{"compound": "SnPt3La2", "space_group": "#194", "system": "Sb_Sn defect, 1 out of 6", "method": "DFT-r2SCAN", "density of electronic states g(E) within roughly 0.4 eV on either side of the Fermi level [states/eV per atom]": 0.630}
{"compound": "Sc3PdPt2Sn3", "space_group": "P-62m", "method": "DFT-PBEsol", "formation energy [eV atom⁻¹]": -1.01}
{"compound": "Cu2PtFe", "space_group": "#99", "system": "(110) surface, film thickness 3.8 Å", "method": "DFT-HSE06", "remark": "doubtful: it includes the strain energy of another functional's geometry", "γ_surf [J/m^2]": 1.66}
{"compound": "ordered Rb0.2Na0.8I", "space_group": "#12", "system": "I_Na^{×} defect (site 1 of 2), 30-atom simulation cell, with respect to the elemental phases", "method": "MACE-MPA-0 (machine-learned potential)", "E_form [eV]": 2.59}
{"compound": "TaTi2Sb", "space_group": "#131", "system": "Hf_Ta defect, 1 out of 8", "method": "HSE03", "density of electronic states g(E) within roughly 0.4 eV on either side of the Fermi level [states/eV per atom]": 1.090}
{"compound": "GaNb", "space_group": "#141", "system": "(101) surface, film thickness 10.7 Å", "method": "DFT-PBEsol", "γ_surf [J/m^2]": 2.53}
{"compound": "Al2Ga2Mg", "space_group": "#139", "system": "Mg_Al^{×} defect, 45-atom simulation cell, with respect to the elemental phases", "method": "DFT-PBEsol", "E_form [eV]": -0.15}
{"compound": "HoOH", "space_group": "#216", "system": "N_O defect, 25% N-doped", "method": "DFT (LDA)", "M_tot per cell [μ_B]": 17, "largest local magnetic moment (spin contribution) [μ_B]": 4.110}
{"compound": "BaLa2Zn3", "space_group": "P4/mmm", "system": "(110) surface, 8.0 Å film", "method": "DFT-PBEsol", "computed band gap Eg [eV]": 0.00}
{"compound": "Y4CS3", "space_group": "#139", "system": "(100) surface, film thickness 13.4 Å", "method": "vdW-DF3-opt2", "work function Φ [eV]": 2.74}
{"compound": "BiSb3Te6", "system": "(010) film, about 8 Å thick (on the ordered crystal's own axes), with Se for the outermost Te", "method": "DFT-PBEsol", "mean nearest-neighbour distance [Å]": 2.826, "thickness t measured between outermost atomic centres [Å]": 7.306, "nearest-neighbour separation between a substitutional atom and the host film [Å]": 2.691}
{"compound": "Mn2PbBr6", "space_group": "#12", "system": "2D slab, 2-layer stack", "method": "HISS", "average electron effective mass [m0]": 2.21}
{"compound": "HfZrRuCo", "space_group": "F-43m", "system": "(110) surface, 9.0 Å film", "method": "PET-OMat-S (machine-learned potential)", "γ_surf [J/m^2]": 1.67}
{"compound": "ordered In0.5Ga0.5Sb", "space_group": "#31", "system": "Hg_In defect (site 2 of 2), 1 out of 8", "method": "DFT-r2SCAN", "remark": "doubtful", "substitutional energy [eV]": 0.88}
{"compound": "PdV", "space_group": "#129", "system": "(100) surface, film thickness 18.3 Å", "method": "DFT (LDA)", "density of electronic states g(E) within roughly 0.2 eV on either side of the Fermi level [states/eV per atom]": 1.196}
{"compound": "ordered Nb3Te0.5Se0.5", "space_group": "#200", "method": "rSCAN", "density of electronic states g(E) within roughly 0.4 eV on either side of the Fermi level [states/eV per atom]": 0.528}
{"compound": "Hf2NiP", "space_group": "P-1", "system": "Se substituting for P, 1 in 8", "method": "BEEF-vdW", "density of electronic states g(E) within roughly 0.4 eV on either side of the Fermi level [states/eV per atom]": 0.640}
{"compound": "Zn3Sr2", "space_group": "#64", "system": "(110) surface, film thickness 9.9 Å", "method": "sX-LDA", "density of electronic states g(E) within roughly 0.2 eV on either side of the Fermi level [states/eV per atom]": 0.628}
{"compound": "Pd3Co2", "space_group": "#166", "system": "(10-11) surface, film thickness 9.2 Å", "method": "DFT-r2SCAN", "work function Φ [eV]": 4.69}
{"compound": "Al6P3As2Sb", "space_group": "#8", "system": "V_Al^{×} defect (site 1 of 6), simulation box of 36 atoms", "method": "r²SCAN+D3(BJ)-ATM", "computed largest energy gap near the Fermi level [eV]": 0.314, "computed occupied-unoccupied gap [eV]": 0.314}
{"compound": "GaZnPdSr", "space_group": "#160", "method": "vdW-DF-cx", "density of electronic states g(E) within roughly 0.4 eV on either side of the Fermi level [states/eV per atom]": 0.471}
{"compound": "Pb2Lu", "space_group": "#139", "system": "(101) surface, film thickness 3.6 Å", "method": "DFT-r2SCAN", "density of electronic states g(E) within roughly 0.2 eV on either side of the Fermi level [states/eV per atom]": 0.587}
{"compound": "cubic perovskite barium stannate", "system": "Hf_Sn defect, 1 out of 8", "method": "DFT-PBEsol", "substitutional energy [eV]": -5.93}
{"compound": "Ga4InNAs4", "space_group": "#160", "system": "(11-20) surface, film thickness 7.8 Å", "method": "DFT (LDA)", "computed band gap Eg [eV]": 0.84}
{"compound": "SnSiGe2", "space_group": "Pm", "system": "neutral Ge vacancy (next to 2 Si and 2 Sn), 32-atom cell", "method": "DFT-r2SCAN", "avg. 1NN radial relaxation around the defect (+ outward, − inward) [Å]": -0.410, "maximum host-atom displacement [Å]": 0.500}
{"compound": "Al2Cu3Ni", "space_group": "#156", "system": "Pt_Ni defect (next to 6 Cu and 6 Ni), 25% Pt-doped", "method": "DFT-PBEsol", "remark": "doubtful", "largest local magnetic moment (spin contribution) [μ_B]": 0.276}
{"compound": "Ca2AuCu3Ge4", "space_group": "P-4m2", "system": "neutral Au-on-Ge antisite (site 1 of 3), 30-atom cell, from the pure elements", "method": "DFT-PBEsol", "E_form [eV]": 0.08}
{"compound": "CoV3Ta2", "space_group": "#166", "system": "Co_V^{×} defect, simulation box of 24 atoms", "method": "DFT-PBEsol", "density of electronic states g(E) within roughly 0.4 eV on either side of the Fermi level [states/eV per atom]": 1.141}
{"compound": "PtRhMnMg", "space_group": "#216", "system": "(110) surface, film thickness 4.3 Å", "method": "DFT-PBEsol", "work function Φ [eV]": 4.32}
{"compound": "PtV15", "space_group": "#221", "system": "Vac_V^{×} defect (site 1 of 4), 32-site supercell, μ_V at the V-rich limit", "method": "DFT-PBEsol", "E_form [eV]": 2.94}
{"compound": "PbZnF6", "space_group": "#148", "system": "(10-10) surface, film thickness 4.6 Å", "method": "vdW-DF3-opt2", "conduction band minimum below the vacuum level [eV]": 8.38}
{"compound": "Nb2Hf2CN2", "space_group": "#44", "system": "(010) surface, film thickness 11.1 Å", "method": "vdW-DF3-opt1", "density of electronic states g(E) within roughly 0.2 eV on either side of the Fermi level [states/eV per atom]": 0.415}